Computed values

- adsorbed C₆H₆ on the (321) surface of molybdenum, 1.67 nm² cell: rev-vdW-DF2 (remark: not checked against measurements; a forced packing, past saturation) mean adsorption energy (per adsorbate, negative for favorable adsorption) at a surface density of 3.0 nm⁻² -1.72 eV
- adsorbed CH₃ on the (111) surface of rhodium, 1.01 nm² cell: r²SCAN+rVV10//rev-vdW-DF2 (remark: the slab's lower magnetic state isn't used) mean adsorption energy (per adsorbate, negative for favorable adsorption) at a surface density of 9.9 nm⁻² -1.76 eV
- adsorbed CH₂CHCHCH₂ on the (211) surface of iridium, 1.09 nm² cell: optB88-vdW//rev-vdW-DF2 mean adsorption energy (per adsorbate, negative for favorable adsorption) at a surface density of 0.9 nm⁻² -3.26 eV, mean adsorption energy (per adsorbate, negative for favorable adsorption) at a surface density of 1.8 nm⁻² -3.21 eV, mean adsorption energy (per adsorbate, negative for favorable adsorption) at a surface density of 2.7 nm⁻² -2.80 eV, mean adsorption energy (per adsorbate, negative for favorable adsorption) at a surface density of 3.7 nm⁻² -2.33 eV
- an adlayer of CO on Al/Ir-terminated IrAl(110), 1.02 nm² cell: r²SCAN+rVV10//rev-vdW-DF2 (remark: not checked against measurements) mean adsorption energy (per adsorbate, negative for favorable adsorption) at a surface density of 1.0 nm⁻² -2.42 eV, mean adsorption energy (per adsorbate, negative for favorable adsorption) at a surface density of 3.9 nm⁻² -2.35 eV, mean adsorption energy (per adsorbate, negative for favorable adsorption) at a surface density of 5.9 nm⁻² -2.27 eV, mean adsorption energy (per adsorbate, negative for favorable adsorption) at a surface density of 7.8 nm⁻² -2.12 eV, mean adsorption energy (per adsorbate, negative for favorable adsorption) at a surface density of 9.8 nm⁻² -1.77 eV, mean adsorption energy (per adsorbate, negative for favorable adsorption) at a surface density of 11.7 nm⁻² -1.54 eV
- an adlayer of CH3 on Ru(0001), 1.02 nm² cell: RPBE//rev-vdW-DF2 mean adsorption energy (per adsorbate, negative for favorable adsorption) at a surface density of 8.8 nm⁻² -1.39 eV, mean adsorption energy (per adsorbate, negative for favorable adsorption) at a surface density of 9.8 nm⁻² -1.21 eV, mean adsorption energy (per adsorbate, negative for favorable adsorption) at a surface density of 11.8 nm⁻² -0.83 eV
- layer of adsorbed PF₃ on silicon-terminated CoSi₂ (111), 1.12 nm² cell: RPBE//rev-vdW-DF2 (remark: not checked against measurements; at best metastable in rev-vdW-DF2) mean adsorption energy (per adsorbate, negative for favorable adsorption) at a surface density of 5.4 nm⁻² 0.33 eV